Computed values

Within PBE, Au$_4$BN$_2$Cl [P4/mmm, #123] is found to have a density of states within about 0.2 eV of the Fermi level of 0.188 states/eV per atom.
Within LDA, epsilon-titanium dihydride [I4/mmm, #139] ((110) in-plane biaxial strain of -0.5%) is found to have a density of states within about 0.2 eV of the Fermi level of 0.416 states/eV per atom, a mean Fermi velocity of 2.255 10⁵ m/s, an energy relative to the unstrained cell of -0.111 meV/atom and a mean in-plane stress, positive in tension of -0.336 GPa.
A15 AuZr$_3$ [Pm-3n, #223] was studied in r2SCAN, where its density of states within about 0.2 eV of the Fermi level equals 0.950 states/eV per atom.
TiSi (titanium monosilicide) [Cmmm, #65] ((010) in-plane biaxial strain of +0.8%) was studied in PBEsol, where its density of states within about 0.2 eV of the Fermi level equals 0.527 states/eV per atom, its energy relative to the unstrained cell equals 1.130 meV/atom and its mean in-plane stress, positive in tension equals 1.747 GPa.
Within WC, CsCl-type NiAl is found to have a density of states within about 0.2 eV of the Fermi level of 0.418 states/eV per atom and a mean Fermi velocity of 7.292 10⁵ m/s.
Within PBEsol, fcc nickel is found to have a density of states within about 0.2 eV of the Fermi level of 1.631 states/eV per atom, a mean Fermi velocity of 2.919 10⁵ m/s, a spin polarisation near the Fermi level of -79.28 %, a shear modulus (Hill average) of 110.8 GPa, a Young's modulus (Hill average) of 286.0 GPa and an elastic constant C11 of 318.8 GPa. When it is measured, the shear modulus is 80 GPa, the Young's modulus is 200 GPa (fcc) and the C11 is 245 GPa (single crystal, 300 K).
Within SCAN, face-centered cubic titanium is found to have a density of states within about 0.2 eV of the Fermi level of 1.590 states/eV per atom, a mean Fermi velocity of 3.463 10⁵ m/s and an energy relative to the P6/mmm structure of 76.47 meV/atom.
Within revTPSS, Nd2ZnTiO6 [P4/mmm] (remark: doubtful: the cells may be in different spin or electronic states, so their differences needn't come from the stated change) is found to have a density of states within about 0.2 eV of the Fermi level of 0.474 states/eV per atom, a spin polarisation near the Fermi level of 91.75 % and a largest spin moment on one atom of 2.899 μB.
Within LDA, IrRh$_2$Co$_3$ intermetallic [Cm, #8] (+6.75% [010]/[001] shear strain) is found to have a density of states within about 0.2 eV of the Fermi level of 1.416 states/eV per atom, a spin polarisation near the Fermi level of 8.79 % and a largest spin moment on one atom of 1.495 μB.
Ni4HgGe [P-6m2] was studied in PBE, where its density of states within about 0.2 eV of the Fermi level equals 0.683 states/eV per atom.
Within r2SCAN, NdRh₃C [Pm3̄m] (+1.5% (001) biaxial strain) (remark: doubtful) is found to have a density of states within about 0.2 eV of the Fermi level of 0.160 states/eV per atom.
AuCuSn$_2$ intermetallic [P-3m1, #164] (uniaxial strain ε = +2.4% along [0001]) was studied in PBEsol, where its density of states within about 0.2 eV of the Fermi level equals 0.331 states/eV per atom, its mean Fermi velocity equals 11.33 10⁵ m/s and its energy relative to the unstrained cell equals 4.433 meV/atom.